{"formula": "NiCoSi₂", "sg": "P2₁", "case": "dilute As impurity", "xc": "r2SCAN", "As solution enthalpy [eV]": 1.46, "ΔH_sol(As) at saturation [eV]": 1.63, "As-induced volume change per dopant atom [Å^3]": 4.1, "excess of the dissolution enthalpy at saturation over its element-referenced value [eV]": 0.17}
{"formula": "FeGe2", "sg": "I4/mcm", "case": "dilute As solute", "xc": "r2SCAN", "As solution enthalpy [eV]": 0.16, "ΔH_sol(As) at saturation [eV]": 0.31, "As-induced volume change per dopant atom [Å^3]": 1.7, "excess of the dissolution enthalpy at saturation over its element-referenced value [eV]": 0.15}